DD-PBE0 on HSE06 geometries predicts that Ru substituting for Zr in monoclinic zirconia (charge 0, spin 1, about C1 symmetry, nucleus: Zr with 7 O at 2.05 to 2.26 Å, 3.17 Å from the atom with the most spin) (remark: hardly checked against measurements for such a metal; the isotropic part lacks core polarization) has an anisotropic component (A∥ − A_iso)/2 of the ⁹¹Zr hyperfine tensor of -1.03 MHz.